According to r2SCAN, PuNaO2 in C2/c, no. 15 has a net magnetic moment of 1.25 μB per atom. At the r2SCAN level, Ga3Ni12Si in P4/mmm, no. 123 shows a net magnetic moment of 0.20 μB per atom. At the r2SCAN level, Ti4N in Pm-3m, no. 221 shows a net magnetic moment of 0.00 μB per atom. According to r2SCAN, Sr5Ba2 in C2/c, no. 15 has a net magnetic moment of 0.03 μB per atom.